DFT results

We ran r²SCAN on CoSi2(111)/Si(111) interface (type B) with Ni substituted for Co (1.95×10¹⁴ per cm²) (remark: the contact is strongly strained; an idealized interface; this method failed its lab check) and found that its ΔE (interstitial in Si bulk minus main interface site) is 1.62 eV, its site energy when replacing cobalt in the second atomic layer of CoSi2, with the main interface site taken as zero is 0.00 eV and its E_rel (Co site, CoSi2 interior, main interface site = 0) is -0.53 eV.
We ran r²SCAN on interstitial fluorine at the C54 TiSi2(311)/Si(111) interface (1.3×10¹⁴ per cm²) (remark: another sort of site lies lower; the contact is strongly strained; an idealized interface; this method failed its lab check) and found that its ΔE (interstitial in Si bulk minus main interface site) is 1.37 eV, its solute energy relative to the main interface site (Si site, second atomic layer on the Si side) is -0.13 eV, its interstitial site energy at the interface, referenced to the main interface site is 0.00 eV, its −E_seg for a dopant on the Si site in bulk C54-TiSi2, with E_seg = E(main interface site) − E(bulk) is 1.93 eV and its relative energy of the interstitial in the interior of C54-TiSi2 (main interface site = 0) is 2.09 eV.
When fluorine in an interstitial site at the 4H-SiC(0001)/TiC(111) interface (3.05×10¹⁴ per cm²) is calculated with r²SCAN (remark: a lone dopant may differ; an idealized interface; this method failed its lab check on Si and Ge), the relative energy of the interstitial in the interior of 4H-SiC (main interface site = 0) is 4.24 eV, the interstitial site energy at the interface, referenced to the main interface site is 0.00 eV and the energy of an interstitial in bulk TiC relative to the main interface site is 1.68 eV.
We ran r²SCAN on untwinned (type-A) CoSi2(111)/Si(111) heterointerface with Sb atoms occupying Si sites (1.95×10¹⁴ per cm²) (remark: the contact is strongly strained; an idealized interface; this method failed its lab check) and found that its energy on the substitutional site in the interior of Si relative to the main interface site is 0.45 eV, its substitutional dopant energy in the sixth silicon atomic layer from the interface, referenced to the primary interface site is 0.36 eV, its ΔE (substituting for Si in Si atomic layer 3, relative to the main interface site) is 0.16 eV, its solute energy relative to the main interface site (Si site, second atomic layer on the Si side) is 0.03 eV, its energy on the substitutional site in the first atomic layer of Si relative to the main interface site is 0.00 eV and its E_rel (Si site, CoSi2 interior, main interface site = 0) is 0.73 eV.
We ran r²SCAN on Ga in place of Si at the interface of Ti3SiC2(0001) on 4H-SiC(0001) (3.05×10¹⁴ per cm²) (remark: a lone dopant may differ; an idealized interface; this method failed its lab check on Si and Ge) and found that its energy difference between the impurity substituting for Si in the 4H-SiC bulk region and the impurity at the main interface site (bulk minus interface) is 1.07 eV, its relative energy of the substitutional impurity on the Si site in the 5th atomic layer of 4H-SiC (main interface site = 0) is 0.74 eV, its E(Si site, 3rd atomic layer of 4H-SiC) − E(main interface site) is 0.28 eV, its Si-substitutional impurity energy in the first 4H-SiC atomic layer at the interface, with the main interface site as zero is 0.00 eV and its E_rel (Si site, Ti3SiC2 interior, main interface site = 0) is -1.24 eV.
We ran r²SCAN on an interfacial Pb_Ge or Pb_Si defect in the Ge/Si(110) heterostructure (1.59×10¹⁴ per cm²) and found that its energy on the substitutional site in the interior of Si relative to the main interface site is 0.00 eV, its energy on the substitutional site in the fifth atomic layer of Si relative to the main interface site is 0.00 eV, its ΔE (substituting for Si in Si atomic layer 3, relative to the main interface site) is 0.00 eV, its solute energy relative to the main interface site (Si site, second atomic layer on the Si side) is 0.03 eV, its energy on the substitutional site in the first atomic layer of Si relative to the main interface site is 0.03 eV and its energy on the substitutional site in the first atomic layer of Ge relative to the main interface site is 0.01 eV.
We ran r²SCAN on Se in place of Ge at the interface of NiGe(010) on Ge(001) (1.55×10¹⁴ per cm²) (remark: an idealized interface; this method failed its lab check) and found that its energy on the substitutional site in the interior of Ge relative to the main interface site is 1.50 eV, its energy change on moving the dopant from the main interface site to the Ge lattice site in the seventh atomic layer on the Ge side is 1.36 eV, its ΔE (substituting for Ge in Ge atomic layer 3, relative to the main interface site) is 0.79 eV, its solute energy relative to the main interface site (Ge site, second atomic layer on the Ge side) is 0.19 eV, its energy on the substitutional site in the first atomic layer of Ge relative to the main interface site is 0.26 eV and its relative energy when substituting for Ge in the first NiGe atomic layer (main interface site = 0) is 0.00 eV.
When Al_Si substitutional impurity at the CoSi2(111)∥Si(111) interface, type-B orientation (1.95×10¹⁴ per cm²) is calculated with r²SCAN (remark: the contact is strongly strained; an idealized interface; this method failed its lab check), the energy difference (Si site in the 3rd atomic plane of CoSi2 minus main interface site) is 0.24 eV and the E_rel (Si site, CoSi2 interior, main interface site = 0) is 0.45 eV.
We ran HSE06 on Zn incorporated on Al or Ga sites at the AlN/GaN(0001) heterojunction interface (2.85×10¹⁴ per cm²) and found that its E_rel (Ga site, GaN interior, main interface site = 0) is 0.04 eV, its energy difference (Ga site in the 3rd atomic plane of GaN minus main interface site) is 0.01 eV, its relative energy when substituting for Ga in the first GaN atomic layer (main interface site = 0) is 0.00 eV and its E_rel (Al site, AlN interior, main interface site = 0) is 0.19 eV.
We ran HSE06 on La substituting for Ti at the TiSi(010)/Si(110) interface (1.59×10¹⁴ per cm²) (remark: the contact is strongly strained; a lone dopant may differ; an idealized interface; the same calculation in r2SCAN failed its lab check) and found that its energy on the substitutional site in the first atomic layer of Si relative to the main interface site is -0.02 eV, its site energy when replacing titanium in the second atomic layer of TiSi, with the main interface site taken as zero is 0.00 eV and its E_rel (Ti site, TiSi interior, main interface site = 0) is 2.97 eV.
We ran HSE06 on untwinned (type-A) NiSi2(111)/Si(111) heterointerface with Se atoms occupying Si sites (1.95×10¹⁴ per cm²) (remark: a lone dopant may differ; an idealized interface; the same calculation in r2SCAN failed its lab check) and found that its energy on the substitutional site in the interior of Si relative to the main interface site is 1.18 eV, its ΔE (substituting for Si in Si atomic layer 3, relative to the main interface site) is 0.92 eV, its relative energy when substituting for Si in the first NiSi2 atomic layer (main interface site = 0) is 0.00 eV and its E_rel (Si site, NiSi2 interior, main interface site = 0) is 1.23 eV.
When C_Si substitutional impurity at the TiN(001)∥Si(001) interface (1.35×10¹⁴ per cm²) is calculated with HSE06 (remark: an idealized interface; the same calculation in r2SCAN failed its lab check), the energy on the substitutional site in the interior of Si relative to the main interface site is 0.87 eV, the ΔE (substituting for Si in Si atomic layer 3, relative to the main interface site) is 0.38 eV and the energy on the substitutional site in the first atomic layer of Si relative to the main interface site is 0.00 eV.
We ran HSE06 on Sn in place of Si at the interface of NiSi2(111) on Si(111), type B (1.95×10¹⁴ per cm²) (remark: an idealized interface; the same calculation in r2SCAN failed its lab check) and found that its energy on the substitutional site in the interior of Si relative to the main interface site is 0.31 eV, its ΔE (substituting for Si in Si atomic layer 3, relative to the main interface site) is 0.29 eV, its relative energy when substituting for Si in the first NiSi2 atomic layer (main interface site = 0) is 0.00 eV and its E_rel (Si site, NiSi2 interior, main interface site = 0) is 0.76 eV.
We ran HSE06 on B_Si substitutional impurity at the NiSi2(110)∥Si(110) interface (1.59×10¹⁴ per cm²) (remark: a nearly equal site gives another shift; an idealized interface; the same calculation in r2SCAN failed its lab check) and found that its energy on the substitutional site in the interior of Si relative to the main interface site is 0.82 eV, its ΔE (substituting for Si in Si atomic layer 3, relative to the main interface site) is 0.25 eV, its solute energy relative to the main interface site (Si site, second atomic layer on the Si side) is 0.00 eV, its energy on the substitutional site in the first atomic layer of Si relative to the main interface site is -0.01 eV and its E_rel (Si site, NiSi2 interior, main interface site = 0) is 1.19 eV.
We ran r²SCAN on Er3Si5(0001)/Si(111) contact with Al dopant atoms on interfacial Si sites (1.3×10¹⁴ per cm²) (remark: an idealized interface; this method failed its lab check) and found that its energy on the substitutional site in the interior of Si relative to the main interface site is 0.94 eV, its substitutional dopant energy in the sixth silicon atomic layer from the interface, referenced to the primary interface site is 0.76 eV, its ΔE (substituting for Si in Si atomic layer 3, relative to the main interface site) is 0.45 eV, its solute energy relative to the main interface site (Si site, second atomic layer on the Si side) is 0.00 eV, its energy on the substitutional site in the first atomic layer of Si relative to the main interface site is 0.43 eV and its site energy when replacing silicon in the second atomic layer of Er3Si5, with the main interface site taken as zero is 0.11 eV.
When Si(001)/SiO2 interface with a dimer and interstitial Ni (1.69×10¹⁴ per cm²) is calculated with HSE06 (remark: another sort of site lies lower; energies inside the oxide are probably several eV too high; an idealized interface; this method failed its lab check), the ΔE (interstitial in Si bulk minus main interface site) is 0.21 eV, the interstitial site energy at the interface, referenced to the main interface site is 0.00 eV, the relative energy of the impurity substituting for O at the interface, referenced to the main interface site is -0.18 eV and the energy of an interstitial in bulk SiO2 relative to the main interface site is 2.74 eV.
We ran HSE06 on interfacial P occupying the As site at the Pd(001)/GaAs(001) contact (1.56×10¹⁴ per cm²) (remark: an idealized interface; the same calculation in r2SCAN failed its lab check on Si and Ge) and found that its E_rel (As site, GaAs interior, main interface site = 0) is 0.03 eV, its energy to move the impurity from the main interface site to the As site in the fourth atomic layer of GaAs is 0.04 eV and its site energy when replacing arsenic in the second atomic layer of GaAs, with the main interface site taken as zero is 0.00 eV.
We ran r²SCAN on In in place of Si at the interface of NiSi2(111) on Si(111), type A (1.95×10¹⁴ per cm²) (remark: an idealized interface; this method failed its lab check) and found that its E_rel (Si site, NiSi2 interior, main interface site = 0) is 0.07 eV.
We ran r²SCAN on Fe incorporated on Ga or In sites at the In0.5Ga0.5As/InP(001) heterojunction interface (1.43×10¹⁴ per cm²) and found that its E_rel (Ga site, In0.5Ga0.5As interior, main interface site = 0) is 0.05 eV.
When HfSi2(010)/Si(001) contact with As dopant atoms on interfacial Si sites (1.69×10¹⁴ per cm²) is calculated with HSE06 (remark: the contact is strongly strained; an idealized interface; the same calculation in r2SCAN failed its lab check), the energy on the substitutional site in the interior of Si relative to the main interface site is 0.80 eV, the ΔE (substituting for Si in Si atomic layer 3, relative to the main interface site) is 0.53 eV, the site energy when replacing silicon in the second atomic layer of HfSi2, with the main interface site taken as zero is 0.00 eV, the energy difference (Si site in the 3rd atomic plane of HfSi2 minus main interface site) is -0.04 eV and the E_rel (Si site, HfSi2 interior, main interface site = 0) is 0.00 eV.
When Sn in place of Ge at the interface of GaAs on Ge(001) (1.55×10¹⁴ per cm²) is calculated with r²SCAN, the energy on the substitutional site in the interior of Ge relative to the main interface site is 0.20 eV, the energy change on moving the dopant from the main interface site to the Ge lattice site in the seventh atomic layer on the Ge side is 0.20 eV, the ΔE (substituting for Ge in Ge atomic layer 3, relative to the main interface site) is 0.17 eV, the solute energy relative to the main interface site (Ge site, second atomic layer on the Ge side) is 0.32 eV and the energy on the substitutional site in the first atomic layer of Ge relative to the main interface site is 0.00 eV.
When Pt in place of Ti at the interface of Ti3SiC2(0001) on 4H-SiC(0001) (3.05×10¹⁴ per cm²) is calculated with r²SCAN (remark: an idealized interface; this method failed its lab check on Si and Ge), the relative energy when substituting for Ti in the first Ti3SiC2 atomic layer (main interface site = 0) is 0.00 eV and the E_rel (Ti site, Ti3SiC2 interior, main interface site = 0) is -0.29 eV.
When As_Si substitutional impurity at the TiN(001)∥Si(001) interface (1.35×10¹⁴ per cm²) is calculated with r²SCAN (remark: an idealized interface; this method failed its lab check), the energy on the substitutional site in the interior of Si relative to the main interface site is 1.41 eV, the energy change on moving the dopant from the main interface site to the Si lattice site in the seventh atomic layer on the Si side is 1.28 eV, the ΔE (substituting for Si in Si atomic layer 3, relative to the main interface site) is 0.87 eV and the energy on the substitutional site in the first atomic layer of Si relative to the main interface site is 0.00 eV.
We ran HSE06 on N_Si substitutional defect at the Si(001)-SiO2 interface, graded-interface model (1.69×10¹⁴ per cm²) (remark: another sort of site lies lower; a nearly equal site gives another shift; energies inside the insulator are largely the cost of charging the slab; an idealized interface; this method failed its lab check) and found that its energy on the substitutional site in the interior of Si relative to the main interface site is 1.17 eV, its solute energy relative to the main interface site (Si site, second atomic layer on the Si side) is 0.00 eV and its relative energy of the impurity substituting for O at the interface, referenced to the main interface site is -0.62 eV.
When In_Si substitutional defect at the Si(111)-SiO2 interface, graded-interface model (1.95×10¹⁴ per cm²) is calculated with r²SCAN (remark: energies inside the insulator are largely the cost of charging the slab; an idealized interface; this method failed its lab check), the energy of an interstitial in bulk SiO2 relative to the main interface site is 0.68 eV.
We ran r²SCAN on Nb in place of Ni at the interface of NiSi(010) on Si(001) (1.69×10¹⁴ per cm²) (remark: a lone dopant may differ; an idealized interface; this method failed its lab check) and found that its ΔE (interstitial in Si bulk minus main interface site) is 2.57 eV, its site energy when replacing nickel in the second atomic layer of NiSi, with the main interface site taken as zero is 0.00 eV, its energy difference (Ni site in the 3rd atomic plane of NiSi minus main interface site) is 0.84 eV, its E_rel (Si site, NiSi interior, main interface site = 0) is 1.12 eV and its E_rel (Ni site, NiSi interior, main interface site = 0) is 1.03 eV.
We ran r²SCAN on Bi in place of Ge or Si at the interface of Si0.5Ge0.5 on Ge(001) (1.55×10¹⁴ per cm²) (remark: the alloy is an ordered stand-in) and found that its energy on the substitutional site in the interior of Ge relative to the main interface site is 0.08 eV, its substitutional dopant energy in the sixth germanium atomic layer from the interface, referenced to the primary interface site is 0.08 eV, its ΔE (substituting for Ge in Ge atomic layer 3, relative to the main interface site) is 0.06 eV, its solute energy relative to the main interface site (Ge site, second atomic layer on the Ge side) is 0.04 eV, its energy on the substitutional site in the first atomic layer of Ge relative to the main interface site is 0.06 eV and its relative energy when substituting for Ge in the first Si0.5Ge0.5 atomic layer (main interface site = 0) is 0.00 eV.
When Y3Si5(0001)/Si(111) contact with As dopant atoms on interfacial Si sites (1.3×10¹⁴ per cm²) is calculated with r²SCAN (remark: a lone dopant may differ; an idealized interface; this method failed its lab check), the E_rel (Si site, Y3Si5 interior, main interface site = 0) is -0.59 eV.
When C substituting for Si at the Ag(111)/Si(111) interface (1.95×10¹⁴ per cm²) is calculated with r²SCAN (remark: an idealized interface; this method failed its lab check), the energy on the substitutional site in the interior of Si relative to the main interface site is 0.14 eV, the substitutional dopant energy in the sixth silicon atomic layer from the interface, referenced to the primary interface site is 0.11 eV, the ΔE (substituting for Si in Si atomic layer 3, relative to the main interface site) is 0.00 eV, the solute energy relative to the main interface site (Si site, second atomic layer on the Si side) is 0.19 eV, the energy on the substitutional site in the first atomic layer of Si relative to the main interface site is 0.19 eV and the ΔE (interstitial in Ag bulk minus main interface site) is 2.37 eV.
When O_i at the TiSi(101)/Si(001) interface (1.69×10¹⁴ per cm²) is calculated with HSE06 (remark: another sort of site lies lower; an idealized interface; the same calculation in r2SCAN failed its lab check), the ΔE (interstitial in Si bulk minus main interface site) is 0.28 eV, the interstitial site energy at the interface, referenced to the main interface site is 0.00 eV and the energy of an interstitial in bulk TiSi relative to the main interface site is 1.22 eV.
When Ge_Si at the SiO2/4H-SiC(0001) interface (1.74×10¹⁴ per cm²) is calculated with HSE06 (remark: energies inside the oxide are probably several eV too high; an idealized interface; this method failed its lab check), the energy difference between the impurity substituting for Si in the 4H-SiC bulk region and the impurity at the main interface site (bulk minus interface) is 0.12 eV, the E(Si site, 3rd atomic layer of 4H-SiC) − E(main interface site) is 0.00 eV and the E_rel (Si site, SiO2 interior, main interface site = 0) is 2.56 eV.
When B in place of Si at the interface of TiC(111) on 4H-SiC(0001) (3.05×10¹⁴ per cm²) is calculated with r²SCAN (remark: a lone dopant may differ; an idealized interface; this method failed its lab check on Si and Ge), the energy difference between the impurity substituting for Si in the 4H-SiC bulk region and the impurity at the main interface site (bulk minus interface) is 1.87 eV, the relative energy of the substitutional impurity on the Si site in the 5th atomic layer of 4H-SiC (main interface site = 0) is 1.42 eV, the E(Si site, 3rd atomic layer of 4H-SiC) − E(main interface site) is 1.01 eV and the Si-substitutional impurity energy in the first 4H-SiC atomic layer at the interface, with the main interface site as zero is 0.00 eV.